When triclinic Ga3Si6Tc5Zn (space group P-1, #2) is calculated with DFT (r2SCAN), the electronic permittivity is 20.09, the lowest optical vibration at Γ is 116 cm⁻¹ and the highest vibration at Γ, with the longitudinal shift is 479 cm⁻¹.